Relaxed structures from a DFT study of these cases:
- the reaction Al(CF3COO)2* + F* + CF3COOH(g) → Al(CF3COO)3* + HF(g) at the added Al atom (originally bonded to 5 F) on α-AlF3(01-12) with one added AlF3 unit
- the reaction Al(CF3COO)3* → Al(CF3COO)3(g) at the added Al atom (originally bonded to 5 F) on α-AlF3(01-12) with one added AlF3 unit
- the reaction Al* + 3 F* → AlF3(g) at the added Al atom (originally bonded to 5 F) on α-AlF3(01-12) with one added AlF3 unit
- the reaction Al* + 3 F* + 3 CF3COOH(g) → Al(CF3COO)3(g) + 3 HF(g) at the added Al atom (originally bonded to 5 F) on α-AlF3(01-12) with one added AlF3 unit
- the etch reaction AlF3(s) + 3 CF3COOH(g) → Al(CF3COO)3(g) + 3 HF(g) of bulk AlF3 (R-3c)
- the added Al atom (originally bonded to 5 F) carrying 2 CF3COO (the surface has 2 F fewer) on α-AlF3(01-12) with one added AlF3 unit
- the added Al atom (originally bonded to 5 F) carrying 3 CF3COO (the surface has 3 F fewer) on α-AlF3(01-12) with one added AlF3 unit

They can include metastable forms and reference structures, such as a clean host or a free molecule. Learned potentials proposed many of the starting structures, and made any amorphous part.

A slab (Al49C6F153O6), relaxed in r2SCAN+rVV10 with the first 56 atoms held:
214
Lattice="13.872 0 0 0.5614 13.8607 0 0 0 32.5" pbc="T T F"
F 6.68 0.451 6
F 13.616 0.451 6.001
F 3.353 3.916 6
F 10.285 3.914 6.001
F 6.958 7.379 6.001
F 13.898 7.383 6
F 3.633 10.847 6
F 10.57 10.849 6.001
F 1.965 0.369 7.363
F 8.901 0.369 7.363
F 3.991 1.794 7.396
F 10.927 1.794 7.397
F 5.574 3.834 7.363
F 12.509 3.834 7.362
F 0.663 5.26 7.395
F 7.6 5.259 7.396
F 2.246 7.3 7.363
F 9.181 7.299 7.362
F 4.272 8.725 7.396
F 11.207 8.725 7.395
F 5.854 10.765 7.363
F 12.791 10.765 7.363
F 0.944 12.19 7.396
F 7.88 12.19 7.396
Al 0.153 0.141 7.579
Al 7.089 0.141 7.579
Al 3.762 3.606 7.579
Al 10.697 3.606 7.58
Al 0.434 7.072 7.579
Al 7.37 7.071 7.579
Al 4.042 10.536 7.579
Al 10.978 10.537 7.579
Al 3.605 0.18 7.966
Al 10.541 0.18 7.967
Al 0.277 3.646 7.966
Al 7.214 3.645 7.967
Al 3.886 7.111 7.966
Al 10.822 7.111 7.965
Al 0.559 10.576 7.966
Al 7.494 10.576 7.966
F 6.93 1.913 8.076
F 13.866 1.913 8.076
F 2.002 3.298 8.083
F 8.938 3.297 8.086
F 3.603 5.378 8.076
F 10.539 5.378 8.075
F 5.611 6.763 8.085
F 12.546 6.763 8.082
F 7.211 8.843 8.075
F 14.147 8.843 8.077
F 2.283 10.227 8.084
F 9.219 10.228 8.083
F 3.883 12.308 8.076
F 10.819 12.308 8.077
F 5.891 13.693 8.084
F 12.827 13.693 8.084
F 11.078 3.345 9.419
F 7.759 6.806 9.415
F 4.424 10.255 9.418
F 11.351 10.274 9.424
F 8.031 13.733 9.418
F 4.127 3.352 9.455
F 0.795 6.821 9.461
F 1.07 13.747 9.452
F 3.296 0.603 9.612
F 10.241 0.611 9.616
F 6.901 4.079 9.612
F 13.838 4.076 9.605
F 3.55 7.542 9.601
F 10.526 7.542 9.617
F 7.173 11.001 9.613
F 14.117 10.973 9.619
F 5.739 7.531 10.828
F 5.459 0.596 10.862
F 12.394 0.606 10.943
F 0.664 2.005 10.897
F 7.612 2.022 10.87
F 2.141 4.061 10.916
F 9.069 4.085 10.867
F 4.287 5.472 10.905
F 11.211 5.495 10.877
F 0.948 8.93 10.934
F 7.879 8.952 10.882
F 2.411 10.974 10.873
F 9.337 11.001 10.874
F 4.564 12.393 10.867
F 11.486 12.419 10.885
F 12.683 7.541 10.96
Al 7.206 0.284 11.132
Al 10.816 3.752 11.132
Al 7.487 7.211 11.125
Al 4.158 10.666 11.128
Al 11.093 10.682 11.141
Al 0.277 0.266 11.214
Al 3.887 3.73 11.213
Al 0.561 7.198 11.222
Al 3.747 0.267 11.341
Al 0.413 3.737 11.311
Al 7.357 3.751 11.342
Al 4.026 7.204 11.29
Al 7.628 10.685 11.345
Al 10.674 0.291 11.356
Al 10.957 7.223 11.356
Al 0.69 10.664 11.358
F 3.498 2.021 11.633
F 10.413 2.06 11.609
F 5.617 3.408 11.616
F 12.529 3.425 11.596
F 7.095 5.52 11.607
F 14.034 5.491 11.614
F 2.302 6.867 11.624
F 9.195 6.898 11.61
F 3.789 8.959 11.611
F 10.69 8.985 11.613
F 5.876 10.347 11.612
F 12.801 10.35 11.616
F 7.376 12.444 11.613
F 14.311 12.416 11.611
F 2.571 13.784 11.6
F 9.477 13.822 11.599
F 6.899 0.751 12.869
F 10.537 4.23 12.873
F 7.139 7.689 12.867
F 3.844 11.095 12.88
F 10.764 11.147 12.877
F 0.035 0.668 12.959
F 0.777 3.459 13.015
F 7.791 3.494 13.048
F 3.629 4.177 12.971
F 4.49 6.968 13.009
F 0.351 7.586 12.992
F 4.74 13.792 13.04
F 11.001 0.017 13.075
F 11.309 6.952 13.074
F 1.09 10.383 13.062
F 8.009 10.411 13.071
F 2.169 0.669 14.324
F 4.312 2.099 14.28
F 5.777 4.199 14.305
F 1.235 12.48 14.346
F 11.195 2.177 14.392
F 0.935 5.548 14.371
F 7.889 5.658 14.381
F 9.321 7.634 14.392
F 11.464 9.104 14.434
F 5.981 11.028 14.394
F 12.915 11.072 14.405
F 8.133 12.558 14.415
Al 7.294 0.447 14.524
F 9.031 0.661 14.468
Al 10.894 3.901 14.529
Al 7.599 7.376 14.502
F 2.483 7.62 14.474
Al 11.18 10.841 14.528
Al 4.242 10.853 14.534
F 12.654 4.159 14.568
F 4.55 9.066 14.596
Al 0.431 0.358 14.72
Al 4.075 3.822 14.703
Al 0.676 7.304 14.748
Al 4.204 7.296 14.726
Al 3.882 0.422 14.841
Al 0.567 3.83 14.763
Al 10.819 0.416 14.909
Al 7.48 3.9 14.877
Al 11.077 7.353 14.902
Al 0.807 10.807 14.887
Al 7.757 10.818 14.9
F 12.567 0.067 15.027
F 0.172 2.124 15.005
F 2.325 3.53 15.048
F 5.678 0.101 15.111
F 7.145 2.111 15.087
F 9.272 3.564 15.092
F 10.724 5.549 15.119
F 3.825 5.612 15.104
F 5.943 7.044 15.122
F 12.831 7.002 15.063
F 0.492 9.031 15.072
F 7.427 9.005 15.129
F 2.642 10.482 15.123
F 9.543 10.503 15.102
F 4.132 12.485 15.147
F 11.024 12.474 15.151
O 4.538 3.5 16.441
O 0.858 0.046 16.484
F 3.607 0.869 16.45
F 10.564 0.868 16.493
F 0.443 4.176 16.521
F 7.232 4.373 16.456
O 1.071 6.893 16.521
F 10.76 7.746 16.49
F 0.531 11.145 16.495
F 7.418 11.203 16.484
F 4.011 7.65 16.668
C 1.948 6.584 17.348
C 1.079 0.737 17.498
F 6.209 1.78 17.629
O 0.918 1.968 17.603
C 4.203 3.058 17.555
F 2.462 8.914 17.595
C 2.954 7.714 17.702
O 2.148 5.511 17.926
Al 1.372 3.705 17.989
O 3.097 3.175 18.12
C 5.31 2.384 18.401
F 2.928 12.832 18.432
F 3.597 7.551 18.815
C 2.063 13.793 18.75
F 5.924 3.339 19.111
F 4.793 1.494 19.239
F 0.971 13.229 19.279
F 0.532 4.001 19.365
F 2.054 0.728 19.663
